First-principles data

With RPBE, we obtain for a single Cu adatom on 0.25 ML O/Cu(111) (remark: the same calculation in r2SCAN+rVV10 missed its lab check on metal adatoms; the added element's arrangement is assumed) an energy of adsorption from the free atom (negative for stable adsorption) of -2.565 eV.